[r2SCAN+SOC] Ni₃La₂ [Cmce, #64], r2SCAN structure, axes a < c < b: mean Fermi velocity = 2.78 ×10⁵ m/s
[RPBE//rev-vdW-DF2] dissociation of adsorbed H₂O into adsorbed OH and H on Ni/Si-terminated NiSi(010) (b < a < c setting) (remark: not checked against measurements): reaction energy (each species adsorbed separately) = -1.02 eV
[PBEsol on rescaled r2SCAN geometries] Au [Fm-3m], O trapped at a vacancy, O next to 3 Au, including the vacancy's formation, O taken from H2O with release of H2 (remark: not checked against measurements): solution energy (without zero-point energy) = 4.00 eV, solution energy (with zero-point energy from r2SCAN) = 3.75 eV
[DFT-HSE06] interstitial Cl in amorphous In-Zn-O with an In/Zn atomic ratio of 1/5, mean over sites, Fermi level at the conduction band minimum, against ½Cl2 (remark: a learned potential made the glass; not checked against measurements): formation energy (charge -1) = -0.74 eV
[r2SCAN+rVV10] 2-atom Ti cluster on TiN(111) capped by 1 ML F occupying the N sites of the following layer, lowest form found, including any reaction with the surface (remark: this method missed its lab check; it reacts with the surface, and a lower structure may well be missing; an idealized termination): binding energy per atom against isolated adatoms (positive if bound) = 0.81 eV, energy per atom relative to the bulk metal = 1.55 eV, binding energy per atom against free atoms (positive if bound) = 3.33 eV
[DD-RSH-CAM] ZnTe [F-43m], Hf on Zn's site: highest stable charge = 2 e
[r2SCAN+rVV10] wurtzite AlN with C on 2.08% of the anion sites and O on 2.08% of the anion sites, stress-free, Al48CN46O cell, single domain (remark: this method missed its lab check): piezoelectric constant d33 = 5.0 pm/V, piezoelectric constant d31 = -2.1 pm/V, piezoelectric constant d15 = -2.4 pm/V, piezoelectric constant d33,f of a clamped film (along c) = 3.76 pm/V
[transition-state theory on rev-vdW-DF2//r2SCAN+rVV10] clean Cu(111), reaction Ru(EtCp)2 → C14H17Ru* + H* (by C-H scission; Ru(EtCp)2 = bis(ethylcyclopentadienyl)ruthenium) at a full inhibitor layer of hexafluoroacetylacetone (enol) (bound by Hhfac → C5HO2F6* + ½ H2; 2.7 per nm²), less one molecule per cell,, 1.48 nm² cell, gas at 10 Pa (remark: not checked against measurements; an unconfirmed saddle; assumes that the H is carried off; the inhibitors move aside, over an unknown barrier; with estimated vibrations): log10 of the net rate per site in s⁻¹, ignoring competing reactions (150 °C) = -7.5, log10 of the net rate per site in s⁻¹, ignoring competing reactions (250 °C) = -6.2, log10 of the net rate per site in s⁻¹, ignoring competing reactions (350 °C) = -5.2